DFT results

With PET-OMat-S (machine-learned potential), we obtain for Hf3RuPd2 (P4/mmm, No. 123) a volume of 17.9 Å³ per atom.